First-principles data

Task: estimate the transition-state theory on rev-vdW-DF2//r²SCAN+rVV10 (no better than guessing on published processes) result for the initial uptake of (2,4-dimethylpentadienyl)(ethylcyclopentadienyl)ruthenium with no inhibitor on clean Pt(111) vs. amorphous SiO₂ with 4.1 OH/nm² (precursor at 10 Pa) (remark: this method missed its lab check on sticking probabilities; first steps on ideal surfaces, not a film's selectivity; one patch of a glass that a learned potential made; the slab has a lower form; this approach missed its lab check on selectivity; uptake on Pt(111) may be too high; uptake on SiO2 is rough).
Answer: log10 of the uptake rate on Pt(111) over that on SiO2 (250 °C) 8.1 and log10 of the uptake rate on Pt(111) over that on SiO2 (350 °C) 6.6